We ran PBEsol on a sheet of VSnS4 (+2% biaxial strain in its plane) and found that its density of states within about 0.2 eV of the Fermi level is 0.412 states/eV per atom, its spin polarisation near the Fermi level is 56.57 %, its largest spin moment on one atom is 0.621 μB, its energy relative to the unstrained cell is 7.609 meV/atom and its mean in-plane stress, positive in tension is 1.657 N/m.
When Cr2CuS4 (#10) is calculated with LDA, the density of states within about 0.2 eV of the Fermi level is 0.582 states/eV per atom, the spin polarisation near the Fermi level is 87.47 % and the largest spin moment on one atom is 2.412 μB.
When C3VWZr (#156) is calculated with r²SCAN, the density of states within about 0.2 eV of the Fermi level is 0.445 states/eV per atom.
When TiV4Mo (F-43m) (-1.6% uniaxial strain along [001]) is calculated with PBEsol, the density of states within about 0.2 eV of the Fermi level is 1.326 states/eV per atom, the energy relative to the unstrained cell is 0.984 meV/atom and the uniaxial stress, positive in tension is -1.669 GPa.